DFT results

O vacancy in the vicinity of the a-InGaZnO4/a-SiO2 interface, 5.6 Å into the amorphous SiO2 from interface 1, at a site bonded to 2 Si / HSE06 (remark: one site in one model; one charge is only metastable; not converged with the cell's size; this method missed its lab check; includes rebonding) / vertical level above valence band of amorphous InGaZnO4 (charge +1 to +2): 0.46 eV / relaxation energy after the vertical transition (charge +1 to +2): 3.00 eV / mass-weighted displacement ΔQ between the charge states (+2/+1): 7.8 amu^½ Å
O vacancy in the vicinity of the a-InGaZnO4/a-Al2O3 interface, 1.4 Å into the amorphous Al2O3 from interface 2, at a site bonded to 3 Al / HSE06 (remark: one site in one model; one charge is only metastable; a nearby site is lower; a lower state of another sort isn't counted; not converged with the cell's size; a lower structure may be missing; this method missed its lab check; includes rebonding) / vertical level above valence band of amorphous InGaZnO4 (charge +1 to +2): 1.31 eV / relaxation energy after the vertical transition (charge +1 to +2): 3.21 eV / mass-weighted displacement ΔQ between the charge states (+2/+1): 13.8 amu^½ Å